{"formula": "(101)-oriented α-cristobalite SiO2 with 4.9 single surface silanol groups per square nanometer", "case": "etch step (*O)3SiH + HF(g) + H2O(g) → (*O)3SiF + H2(g) + H2O(g) (HF replacing H, with H2O as the proton's relay), 1.63 nm² cell", "xc": "r²SCAN+rVV10", "remark": "so low a frequency is only rough", "lower bound on the transition state's imaginary frequency [cm-1]": 147}
{"formula": "the reaction CH3CH2I* → C2H5* + I* on Ni(111)", "xc": "r²SCAN+rVV10//rev-vdW-DF2", "remark": "the same calculation in rev-vdW-DF2 missed its lab check; only an estimate, as no saddle converged", "activation barrier from the adsorbed reactant [eV]": 0.41, "energy of the transition state relative to the gas-phase reactant [eV]": -0.78}
{"formula": "gas-phase dissociative ionization e⁻ + Si(OH)(OEt)3 → Si(OH)(OEt)2⁺ + OEt + 2 e⁻", "xc": "B2GP-PLYP-D3(BJ)//ωB97X-D3(BJ)", "remark": "not checked against measurements; a structure keeps a stray imaginary mode", "thermochemical threshold energy at 0 K [eV]": 11.28}
{"formula": "cyclo[C(CHC)CHCHCHCH]* → CHCHCHC(CH)CHC* on Rh(111)", "xc": "r²SCAN+rVV10//rev-vdW-DF2", "remark": "the same calculation in rev-vdW-DF2 missed its lab check; the slab's lower magnetic state isn't used", "activation barrier from the adsorbed reactant [eV]": 1.19}
{"formula": "bare Mo(110) surface", "case": "reaction MoCl5 → MoCl4* + Cl* at a full inhibitor layer of 1-hexyne (bound by BuCCH → C6H9* + ½ H2; 5.9 per nm²), 1.54 nm² cell, gas at 10 Pa", "xc": "transition-state theory on optB88-vdW//r²SCAN+rVV10", "remark": "not checked against measurements; a structure isn't fully relaxed; from a constrained structure, not a true saddle; the top may be a constrained point on the way into the layer; with estimated vibrations", "log10 of the reaction probability per collision (400 °C)": -26.1}
{"formula": "(0001) surface of β-Si3N4 with 6.0 OH and 6.0 NH groups per square nanometre", "case": "reaction O-H* + HfCl4 → O-HfCl3* + HCl at a full inhibitor layer of (dimethylamino)trimethylsilane (bound by SiMe3(NMe2) + H* → SiC3H9* + C2H7N; 2.0 per nm²), less one molecule per cell,, 1.50 nm² cell, gas at 10 Pa", "xc": "transition-state theory on ωB97M-V//r²SCAN+rVV10", "remark": "not checked against measurements; from a constrained structure, not a true saddle; the slab has a lower form; with estimated vibrations", "Arrhenius activation energy of the reaction from the adsorbed state (250 °C) [eV]": 1.61, "log10 of the rate constant of the reaction from the adsorbed state in s⁻¹ (250 °C)": -2.4, "log10 of the reaction probability per collision (250 °C)": -2.0}
{"formula": "amorphous InGaZnO4 (a-InGaZnO4)", "case": "Zn atom (bonded to 3 O and 1 H; to 4 O without the defect; 1.77 Å from the defect) at interstitial H (charge -1; as H on metal; nearest metals Ga at 1.6 Å, Zn at 1.8 Å, Zn at 2.9 Å, Zn at 3.2 Å and Zn at 3.3 Å)", "xc": "HSE06 on r²SCAN geometries", "remark": "such values missed their lab check; a learned potential made the glass; the structure isn't a minimum in HSE06; usually not the lowest form at this charge", "quadrupole coupling C_Q of ⁶⁷Zn [MHz]": 36.2}
{"formula": "S substituting for Si at the coincidence interface of tetragonal MoSi2(110) with bcc Ta(110)", "case": "one solute atom per 1.06 nm², matched at 3:7 surface cells, rotated by 24.7°, Ta strained by 1.4% and -3.1%", "xc": "PBEsol", "remark": "not checked against measurements; an idealized interface, with no sites tried inside the Ta", "segregation energy from a substitutional site in bulk MoSi2 (negative if bound) (most stable site) [eV]": -1.10}
{"formula": "gas-phase dissociation Me2C=CH2 → CH3C(CH2)2 + H", "case": "parent molecule: isobutene", "xc": "ωB97M-V//ωB97X-D3(BJ)", "remark": "not checked against measurements", "bond dissociation energy at 0 K [eV]": 3.76}
{"formula": "the aqueous cleavage of the Si-N bond of Si(NH2)2-NH in the ring Si(NH2)2NH(SiH2NH)2 (a cluster model of silicon nitride) by F⁻", "case": "3 further explicit waters, etchant at 1 mol/L, associative path", "xc": "PBE0-D3(BJ)/SMD//B3LYP-D4", "remark": "this method missed its lab check; ωB97M-V's Si-N barriers are far below those from measured etch rates", "Gibbs energy barrier at 25 °C (largest rise from the reactants or any minimum reached first) [kJ/mol]": 78.3, "log10 of the Eyring rate per bond in s⁻¹ (25 °C, 1 mol/L of etchant)": -0.9}
{"formula": "bare anatase TiO2(101) slab", "case": "ordered monolayer of the sulfonic acid C4H10O3S (R-SO3H → RSO3* + H*, R = butyl, H* on a surface anion), 5.17 molecules per nm², 2 per cell", "xc": "optB88-vdW on rev-vdW-DF2 geometries", "remark": "not checked against measurements", "reaction energy per molecule (from the uncoated surface and the gas, negative if favourable) [eV]": -1.97}
{"formula": "Si3Ge:Ga (P-4m2, [Ga] = 7.5×10²⁰ cm⁻³, 6.25% of Ge sites)", "case": "ordered alloy, periodic array of neutral dopants, at the undoped r2SCAN lattice, no spin-orbit coupling", "xc": "TASK on r²SCAN geometries", "remark": "the same calculation in HSE06 missed its lab check", "theoretical change in the band gap on doping (between the host-like band edges) [eV]": -0.043}
{"formula": "diamond cubic Si", "sg": "Fd-3m", "case": "Ga on Si's site next to N on Si's site, charge 0, C3v symmetry, local vibrational mode: the only one, 2-fold degenerate", "xc": "HSE06 at r²SCAN's lattice", "harmonic wavenumber (64-site cell, one k-point) [cm-1]": 633}
{"formula": "cluster of 5 Ir atoms on the bare GaN(10-10) surface", "case": "lowest form found, unreacted with the surface", "xc": "r²SCAN+rVV10", "remark": "this method missed its lab check; a larger cell may hold a lower, longer shape", "binding energy per atom against isolated adatoms (positive if bound) [eV]": 1.60, "energy to detach one atom as an isolated adatom [eV]": 2.10, "energy per atom relative to the bulk metal [eV]": 2.19, "binding energy per atom against free atoms (positive if bound) [eV]": 5.38, "energy to split into adsorbed clusters of 3 and 2 atoms [eV]": 1.86}
{"formula": "gaseous methoxo(methyl)bis(methylcyclopentadienyl)zirconium (Zr(MeCp)2Me(OMe))", "case": "C atom (bonded to 3 H and C; one of 2 alike), isolated molecule", "xc": "r²SCAN on r²SCAN+rVV10 geometries", "Bader charge of C (ground state) [e]": 0.11, "Bader charge of C (with the core hole, counting its charge) [e]": -1.11, "range of the initial-state C 1s shifts over the like atoms (highest less lowest) [eV]": 0.07}
{"formula": "clean Cu(111) compared with amorphous SiO2 with an OH density of 4.1 nm⁻²", "case": "initial uptake of methoxo(methyl)bis(methylcyclopentadienyl)hafnium after the inhibitor bis(dimethylamino)dimethylsilane (100 Pa; a layer with a one-molecule gap in each cell wherever it stays), precursor at 10 Pa", "xc": "transition-state theory on optB88-vdW//r²SCAN+rVV10 (no better than guessing on published processes)", "remark": "r2SCAN+rVV10 missed its lab check on sticking probabilities; first steps on ideal surfaces, not a film's selectivity; one patch of a glass that a learned potential made; the limits are for a further step that takes 1 s or no time; the reference surface relaxed to a lower form; the slab has a lower form; this approach missed its lab check on selectivity; uptake on Cu(111) may be too high; uptake on SiO2 may be too high", "lower limit of log10 of the uptake rate on Cu(111) over that on SiO2 (150 °C)": -7.0, "lower limit of log10 of the uptake rate on Cu(111) over that on SiO2 (250 °C)": -5.6, "lower limit of log10 of the uptake rate on Cu(111) over that on SiO2 (350 °C)": -4.6, "upper limit of log10 of the uptake rate on Cu(111) over that on SiO2 (150 °C)": 1.2, "upper limit of log10 of the uptake rate on Cu(111) over that on SiO2 (250 °C)": 1.0, "upper limit of log10 of the uptake rate on Cu(111) over that on SiO2 (350 °C)": 0.9}
{"formula": "WF6 adsorption on fluorinated bixbyite In2O3(111), bridging F coverage 3.4 nm⁻²", "case": "coverage 0.56 per nm², intact", "xc": "RPBE-D3//r²SCAN+rVV10", "remark": "not checked against measurements; at best metastable, as a reacted form is lower in r2SCAN+rVV10; a bond of the surface opens", "adsorption energy (negative if bound) [eV]": -0.35}
{"formula": "amorphous HfO2 with 6.7 OH per nm²", "case": "reaction O-[C3H9Si]* + Hf(NMe2)4 → O-Hf(NMe2)3* + [C3H9Si]NMe2 (Hf(NMe2)4 = tetrakis(dimethylamido)hafnium) at a full inhibitor layer of methoxytrimethylsilane (bound by SiMe3(OMe) + H* → SiC3H9* + CH4O; 2.5 per nm²), less one molecule per cell,, 1.19 nm² cell", "xc": "optB88-vdW//r²SCAN+rVV10", "remark": "not checked against measurements; one patch of a glass that a learned potential made", "transition-state energy (relative to the separated reactants) [eV]": 0.13, "activation barrier (from the adsorbed state) [eV]": 1.39, "reaction energy (from the separated reactants to the adsorbed products) [eV]": -1.07, "reaction energy (from the separated reactants to the separated products) [eV]": -0.71}
{"formula": "bare Ru(0001) surface", "case": "reaction HfI4 → HfI3* + I* at a full inhibitor layer of butylphosphonic acid (bound by BuPO3H2 → PC4H10O3* + ½ H2; 5.7 per nm²), less one molecule per cell,, 1.57 nm² cell, gas at 10 Pa", "xc": "transition-state theory on optB88-vdW//r²SCAN+rVV10", "remark": "not checked against measurements; from a constrained structure, not a true saddle; includes a rearrangement of the surface; the inhibitors move aside, over an unknown barrier; the reference layer relaxed to a lower form; the top may be a constrained point on the way into the layer; with estimated vibrations", "log10 of the rate constant of the reaction from the adsorbed state in s⁻¹ (250 °C)": -10.1}
{"formula": "SrPt2Cd4", "sg": "P42/mnm", "case": "r2SCAN structure", "xc": "HSE06 + Boltzmann transport with a constant mean free path", "remark": "the same calculation in r2SCAN missed its lab check", "apparent carrier density from the size of the mean Hall coefficient at 295 K [×10²² cm⁻³]": 20.2, "Hall mobility at 295 K per nm of mean free path [cm²/(V s)]": 0.207}
{"formula": "OH-terminated 4H-SiC(0001) (one OH per surface Si atom)", "case": "etch step (*C)3Si(OH) + HBr(g) → (*C)3SiBr + H2O(g) (HBr replacing OH), 0.98 nm² cell", "xc": "r²SCAN+rVV10", "remark": "on the hexagonally stacked one of this polytype's two terraces", "highest occupied level of the slab (before the step, relative to vacuum) [eV]": -5.79, "lowest unoccupied level of the slab (before the step, relative to vacuum) [eV]": -3.01, "highest occupied level of the slab (after the step, with any gaseous product gone, relative to vacuum) [eV]": -5.96, "lowest unoccupied level of the slab (after the step, with any gaseous product gone, relative to vacuum) [eV]": -3.20}
{"formula": "gas-phase reaction [CuMe]2 → 2 CuMe", "xc": "PBE0-D3(BJ)", "remark": "not checked against measurements", "dissociation enthalpy at 298 K [kJ/mol]": 106.5, "reaction entropy at 298 K and 1 bar [J/(mol K)]": 118}
{"formula": "splitting of chemisorbed CH3Cl into adsorbed CH3 and a chlorine adatom on Si-terminated WSi2(112) with the tetragonal structure", "xc": "r²SCAN+rVV10//rev-vdW-DF2", "remark": "the same calculation in rev-vdW-DF2 missed its lab check", "activation barrier from the adsorbed reactant [eV]": 0.68, "energy of the transition state relative to the gas-phase reactant [eV]": 0.27}
{"formula": "gas-phase dissociation APTES → CH3CH2OSi(CH2CH2)(OCH2CH3)2 + CH2NH2", "case": "parent molecule: (3-aminopropyl)triethoxysilane", "xc": "r²SCAN-D4//ωB97X-D3(BJ)", "remark": "not checked against measurements", "bond dissociation energy at 0 K [eV]": 2.99}